With HSE, we obtain for ordered AlSb<sub>0.75</sub>P<sub>0.25</sub> (P-43m, cubic) a shear modulus (VRH average) of 36.40 GPa, a VRH Young's modulus of 91.36 GPa, a mixing enthalpy with respect to F-43m AlP and F-43m AlSb of 52.76 meV/atom, a ν<sub>VRH</sub> of 0.255, an empirically predicted hardness H<sub>V</sub> of 5.497 GPa and a longitudinal sound speed in the polycrystalline material of 5.330 km/s.

With GGA-PBEsol, we obtain for CdIn4Sb4S (R3m) a shear modulus (VRH average) of 19.55 GPa, a VRH Young's modulus of 51.06 GPa, a second-order elastic constant C<sub>11</sub> of 74.28 GPa, a second-order elastic constant C<sub>12</sub> of 31.02 GPa, a second-order elastic constant C<sub>13</sub> of 26.13 GPa and a second-order elastic constant C<sub>33</sub> of 79.22 GPa.

With MACE-MPA-0 (machine-learned potential), we obtain for Ga<sub>2</sub>Al<sub>3</sub>BSb<sub>6</sub> (Cm, monoclinic) a shear modulus (VRH average) of 24.42 GPa, a VRH Young's modulus of 63.73 GPa, a maximum phonon frequency at Γ (simulation cell) of 410.3 cm^-1, a ν<sub>VRH</sub> of 0.305, an empirically predicted hardness H<sub>V</sub> of 3.687 GPa and a longitudinal sound speed in the polycrystalline material of 4.271 km/s.

With r²SCAN, we obtain for rocksalt CaTe (Fm-3m, cubic) a shear modulus (VRH average) of 26.43 GPa, a VRH Young's modulus of 65.04 GPa, a second-order elastic constant C<sub>11</sub> of 90.98 GPa, a second-order elastic constant C<sub>12</sub> of 14.84 GPa, a second-order elastic constant C<sub>44</sub> of 20.63 GPa and a ν<sub>VRH</sub> of 0.231.

Calculations on Mn<sub>4</sub>Fe<sub>4</sub>PdPtNi<sub>2</sub> (Cm, monoclinic) with MACE-MPA-0 (machine-learned potential) yield a shear modulus (VRH average) of 68.93 GPa, a VRH Young's modulus of 175.4 GPa, a maximum phonon frequency at Γ (simulation cell) of 248.7 cm^-1, a mixing enthalpy with respect to Amm2 Mn<sub>2</sub>Fe<sub>2</sub>PtNi and Amm2 Mn<sub>2</sub>Fe<sub>2</sub>PdNi of -1.415 meV/atom, a ν<sub>VRH</sub> of 0.272 and a longitudinal sound speed in the polycrystalline material of 4.837 km/s.

With PET-OMat-S (machine-learned potential), we obtain for ZrTiCu (P4/nmm, tetragonal) a shear modulus (VRH average) of 34.12 GPa, a VRH Young's modulus of 92.28 GPa, a second-order elastic constant C<sub>11</sub> of 122.1 GPa, a second-order elastic constant C<sub>12</sub> of 94.62 GPa, a second-order elastic constant C<sub>13</sub> of 84.80 GPa and a second-order elastic constant C<sub>33</sub> of 173.2 GPa.

With PET-OMAD-S (machine-learned potential), we obtain for Cu4Si2Te5Se (P1) a shear modulus (VRH average) of 23.29 GPa, a VRH Young's modulus of 61.90 GPa, a maximum phonon frequency at Γ (simulation cell) of 351.8 cm^-1, a mixing enthalpy with respect to Cc Cu<sub>2</sub>SiSe<sub>3</sub> and Cc Cu<sub>2</sub>SiTe<sub>3</sub> of 15.39 meV/atom, a ν<sub>VRH</sub> of 0.329 and a longitudinal sound speed in the polycrystalline material of 3.979 km/s.

With SevenNet-l3i5 (machine-learned potential), we obtain for Au<sub>2</sub>AgZn (R-3m, rhombohedral) a shear modulus (VRH average) of 13.94 GPa, a VRH Young's modulus of 40.22 GPa, a second-order elastic constant C<sub>11</sub> of 118.3 GPa, a second-order elastic constant C<sub>12</sub> of 107.4 GPa, a second-order elastic constant C<sub>13</sub> of 108.2 GPa and a second-order elastic constant C<sub>33</sub> of 209.7 GPa.